DFT results

r2SCAN meta-GGA predicts that ordered Ba0.5Sr0.5TaNO2 [No. 107] has a formation enthalpy of -2.62 eV/atom.
PET-OMat-S (machine-learned potential) gives AlPtNiZn [No. 119] a formation enthalpy of -0.64 eV/atom.
r2SCAN+D3(BJ) gives CsH2As [No. 5] a formation enthalpy of -0.34 eV/atom.
WC predicts that Ga2AlB3N2P4 [Cm] (remark: doubtful: it includes the strain energy of another functional's geometry) has a formation enthalpy of -0.42 eV/atom.
MACE-MPA-0 (machine-learned potential) gives In2Al4N3Sb3 [No. 156] (remark: doubtful: it relaxed to a cell whose proportions differ from the given one's by over 8%) a formation enthalpy of -0.06 eV/atom.
DFT (PBEsol) predicts that ordered Ni2Ga0.5Al0.5Sn [No. 47] has a formation enthalpy of -0.25 eV/atom.
Experiment gives KN3 (I4/mcm) a formation enthalpy of -0.00358 eV/atom. RPA@r2SCAN predicts that KN3 [R-3m] has a formation enthalpy of 0.00 eV/atom.
r2SCAN+SOC predicts that ordered ScSi1.5Ge0.5 [No. 166] has a formation enthalpy of -0.22 eV/atom.
DFT (PBEsol) gives ordered Cs0.5Rb0.5I0.5Br0.5 [No. 44] a formation enthalpy of -1.75 eV/atom.
DFT (PBEsol) predicts that NiPd5 [No. 189] (remark: doubtful: two programs disagree under PBEsol) has a formation enthalpy of 0.06 eV/atom.
DFT (PBEsol) predicts that Mg2LaZn2 [No. 139] has a formation enthalpy of -0.21 eV/atom.
DFT-LDA predicts that LaZnGa [No. 44] has a formation enthalpy of -0.55 eV/atom.
HSE06 hybrid DFT predicts that Mg3Sc4Ir [No. 123] (remark: doubtful: it includes the strain energy of another functional's geometry) has a formation enthalpy of -0.36 eV/atom.
HSE06 hybrid DFT predicts that Ag3Si [Pmm2] has a formation enthalpy of 0.21 eV/atom.
r2SCAN meta-GGA predicts that Ti3AsN [No. 194] has a formation enthalpy of -1.02 eV/atom.
AM05 gives Ba2YS3 [No. 164] a formation enthalpy of -2.16 eV/atom.
r2SCAN meta-GGA predicts that ordered In0.8Al0.2P0.4Sb0.6 [No. 160] has a formation enthalpy of -0.27 eV/atom.
PET-OMat-S (machine-learned potential) gives VNb3C2N2 [No. 123] a formation enthalpy of -0.70 eV/atom.
r2SCAN meta-GGA predicts that Cs2AgCl [No. 160] has a formation enthalpy of -1.01 eV/atom.
DFT (PBEsol) gives AlNiP [No. 194] a formation enthalpy of -0.34 eV/atom.
RPA@r2SCAN gives PtAlSn [No. 216] a formation enthalpy of -0.71 eV/atom.
AM05 predicts that ordered HgIn0.5Al0.5Cl2 [No. 8] (remark: doubtful: it includes the strain energy of another functional's geometry) has a formation enthalpy of -0.91 eV/atom.
HSE06 hybrid DFT gives ordered VGe0.5Si1.5 [No. 38] (remark: doubtful: it includes the strain energy of another functional's geometry) a formation enthalpy of -0.35 eV/atom.
DFT (PBEsol) predicts that YPdP [No. 216] has a formation enthalpy of -1.08 eV/atom.